At the r²SCAN level, Al2Zn2Y (I4/mmm, No. 139) shows a Zn–Zn nearest-neighbor distance of 2.37 angstrom, a shortest Zn–Al bond length of 2.56 angstrom and a shortest Y–Zn bond length of 3.11 angstrom. At the r²SCAN level, InAl2N3 (Cc) shows a shortest Al–N bond length of 1.87 angstrom and a shortest In–N bond length of 2.13 angstrom. According to r2SCAN+U, CrMgSF5 (P1, No. 1) has a shortest Cr–F bond length of 1.83 angstrom, a shortest Mg–F bond length of 1.86 angstrom and a S–S nearest-neighbor distance of 1.89 angstrom. At the r²SCAN level, La6Ir3Pd (P21/m) shows a shortest La–Ir bond length of 2.81 angstrom and a shortest La–Pd bond length of 3.06 angstrom.